the surface reaction CH4* → CH3* + H* over Al-terminated Al3Ti(110) with a preadsorbed CH3 density of 8.6 per nm² (1.4 nm² cell) was studied in harmonic transition-state theory on rev-vdW-DF2 (remark: this method missed its lab check on clean surfaces' barriers; the layer has a lower arrangement that the search missed; the surface itself rearranges; counts from the reactant's rearranged layer; the top may be too high, as its layer is in a higher form than the reactant's; the layer is metastable), where its log10 of the reaction probability per collision from the gas (300 °C, if the layer doesn't block it) equals -24.7.
Within harmonic transition-state theory on RPBE//rev-vdW-DF2, the reaction Si2Cl6* → 2 SiCl3* on Ni-terminated δ-Ni2Si(100) (axes b < a < c) precovered with 3.8 Cl per nm² (1.05 nm² cell) (remark: the barrier may be too high, as the path starts above the reactants' lowest state; the surface itself rearranges; the layer rearranges into a higher form than its reference, and a lower one may exist; any barrier to entering the layer is left out; only an estimate, as no saddle converged; may be too fast, as any rise to the separated fragments isn't counted) is found to have a log10 of the reaction probability per collision from the gas (300 °C, if the layer doesn't block it) of -21.1.
the bond-breaking step IrH(PF3)4* → Ir(PF3)4* + hydrogen adatom on iridium (111) with a preadsorbed CO density of 5.6 nm⁻² (1.61 nm² cell) was studied in harmonic transition-state theory on optB88-vdW//rev-vdW-DF2 (remark: the same calculation in rev-vdW-DF2 missed its lab check on clean surfaces' barriers; the barrier may be too high, as the path starts above the reactants' lowest state; may be too fast, as any rise to the separated fragments isn't counted), where its log10 of the reaction probability per collision from the gas (300 °C, if the layer doesn't block it) equals -9.1.
Within harmonic transition-state theory on RPBE//rev-vdW-DF2, the reaction AlH3(N(CH3)3)* → AlH3* + N(CH3)3* on Al/Ni-terminated NiAl(110) precovered with 2.4 dmap per nm² (1.64 nm² cell, dmap: 1-dimethylamino-2-propoxide) (remark: the layer has a lower arrangement that the search missed; the barrier may be far too high, as the path may not begin at the reactant's lowest pose; any barrier to entering the layer is left out; may be too fast, as any rise to the separated fragments isn't counted) is found to have a log10 of the reaction probability per collision from the gas (300 °C, if the layer doesn't block it) of -10.5.
SiH3Cl* dissociation into SiH2Cl* and H* on Si-terminated Mo3Si(110) with 17.0 preadsorbed O atoms per nm² (1.35 nm² cell) was studied in harmonic transition-state theory on RPBE//rev-vdW-DF2 (remark: the layer has a lower arrangement that the search missed; the surface itself rearranges; counts from the reactant's rearranged layer; the top may be too high, as its layer is in a higher form than the reactant's; the search may have missed a lower arrangement of the layer; may include a further rebuilding of the surface; only an estimate, as no saddle converged), where its log10 of the reaction probability per collision from the gas (300 °C, if the layer doesn't block it) equals -47.3.
the elementary step H2O2* → OOH* + H* on Cl-covered Rh(111) with 6.0 preadsorbed Cl atoms per nm² (1.01 nm² cell) was studied in harmonic transition-state theory on optB88-vdW//rev-vdW-DF2 (remark: the same calculation in rev-vdW-DF2 missed its lab check on clean surfaces' barriers; any barrier to entering the layer is left out), where its log10 of the reaction probability per collision from the gas (300 °C, if the layer doesn't block it) equals -2.6.
*Zn(C2H5)2 → *Zn(C2H5) + *C2H5 on Mo(110) (C2H5 precoverage 3.6 nm⁻²) (1.12 nm² cell) was studied in harmonic transition-state theory on optB88-vdW//rev-vdW-DF2 (remark: the same calculation in rev-vdW-DF2 missed its lab check on clean surfaces' barriers; the layer rearranges into a higher form than its reference, and a lower one may exist; may be too fast, as any rise to the separated fragments isn't counted), where its log10 of the reaction probability per collision from the gas (300 °C, if the layer doesn't block it) equals 0.0.
the reaction Cu(P(CH3)3)(acac)* → Cu(P(CH3)3)* + acac* on Al-terminated θ-CuAl2(001) precovered with 15.9 Al per nm² (1.83 nm² cell, acac: acetylacetonate) was studied in harmonic transition-state theory on rev-vdW-DF2 (remark: this method missed its lab check on clean surfaces' barriers; the saddle has no imaginary mode on a rigid slab; may be too fast, as any rise to the separated fragments isn't counted), where its log10 of the reaction probability per collision from the gas (300 °C) equals 0.0.
Within harmonic transition-state theory on optB88-vdW//rev-vdW-DF2, the SiH2I2* → SiH2I* + I* step on IrSi(011) with Si termination, axes b < a < c, and 19.1 Ir per nm² preadsorbed (1.57 nm² cell) (remark: the same calculation in rev-vdW-DF2 missed its lab check on clean surfaces' barriers; the surface itself rearranges; the saddle is mainly another motion than the bond's breaking) is found to have a log10 of the reaction probability per collision from the gas (300 °C) of 0.0.
Within harmonic transition-state theory on optB88-vdW//rev-vdW-DF2, *IrCl(CO)3 → *IrCl(CO)2 + *CO on IrAl(110) (Al/Ir-terminated, Ir precoverage 15.6 nm⁻²) (1.02 nm² cell) (remark: the same calculation in rev-vdW-DF2 missed its lab check on clean surfaces' barriers; the barrier may be far too high, as the path may not begin at the reactant's lowest pose; may be too fast, as any rise to the separated fragments isn't counted) is found to have a log10 of the reaction probability per collision from the gas (300 °C) of 0.0.
the reaction Ru(PhEt)(chd)* → Ru(cyclo[C(CH2CH2)CHCHCHCHCH])(chd)* + H* on Ru(10-15) precovered with 11.8 H per nm² (1.69 nm² cell, PhEt: ethylbenzene, chd: 1,3-cyclohexadiene) was studied in harmonic transition-state theory on optB88-vdW//rev-vdW-DF2 (remark: the same calculation in rev-vdW-DF2 missed its lab check on clean surfaces' barriers; any barrier to entering the layer is left out; may be too fast, as any rise to the separated fragments isn't counted), where its log10 of the reaction probability per collision from the gas (300 °C, if the layer doesn't block it) equals 0.0.
the reaction Si3H8* → SiH3SiH2SiH2* + H* on Si-terminated tetragonal WSi2(112) precovered with 9.6 CO per nm² (1.24 nm² cell) was studied in harmonic transition-state theory on r²SCAN+rVV10//rev-vdW-DF2 (remark: the same calculation in rev-vdW-DF2 missed its lab check on clean surfaces' barriers; the layer has a lower arrangement that the search missed; the surface itself rearranges; counts from the reactant's rearranged layer; the top may be too high, as its layer is in a higher form than the reactant's; the search may have missed a lower arrangement of the layer; may include a further rebuilding of the surface; the layer is metastable; only an estimate, as no saddle converged), where its log10 of the reaction probability per collision from the gas (300 °C, if the layer doesn't block it) equals -15.4.
Within harmonic transition-state theory on RPBE//rev-vdW-DF2, Si2Cl6* → SiCl2SiCl3* + Cl* on tetragonal MoSi2(112), Si-terminated, 1.8 C6H6 nm⁻² precoverage (1.65 nm² cell) (remark: may be too fast, as any rise to the separated fragments isn't counted) is found to have a log10 of the reaction probability per collision from the gas (300 °C, if the layer doesn't block it) of -15.9.
the fragmentation of surface-bound Al(C2H5)3 into Al(C2H5)2 and C2H5 adsorbates on Al-terminated RuAl(100) after preadsorption of 5.6 × 10¹⁴ Cl atoms/cm² (1.07 nm² cell) was studied in harmonic transition-state theory on optB88-vdW//rev-vdW-DF2 (remark: the same calculation in rev-vdW-DF2 missed its lab check on clean surfaces' barriers; the search may have missed a lower arrangement of the layer; any barrier to entering the layer is left out; may be too fast, as any rise to the separated fragments isn't counted), where its log10 of the reaction probability per collision from the gas (300 °C, if the layer doesn't block it) equals 0.0.
Within harmonic transition-state theory on r²SCAN+rVV10//rev-vdW-DF2, the reaction Nb(CH3)3Cl2* → Nb(CH3)3Cl* + Cl* on Si-terminated NbSi2(10-12) precovered with 9.8 H per nm² (1.53 nm² cell) (remark: the same calculation in rev-vdW-DF2 missed its lab check on clean surfaces' barriers; the saddle has no imaginary mode on a rigid slab; the surface itself rearranges; the layer rearranges into a higher form than its reference, and a lower one may exist; may be too fast, as any rise to the separated fragments isn't counted) is found to have a log10 of the reaction probability per collision from the gas (300 °C, if the layer doesn't block it) of -6.2.
the surface reaction SiH2I2* → SiH2I* + I* on NiSi (111), Ni/Si-terminated, carrying 5.2 I per nm² beforehand (1.16 nm² cell) was studied in harmonic transition-state theory on optB88-vdW//rev-vdW-DF2 (remark: the same calculation in rev-vdW-DF2 missed its lab check on clean surfaces' barriers; the surface itself rearranges), where its log10 of the reaction probability per collision from the gas (300 °C, if the layer doesn't block it) equals -14.9.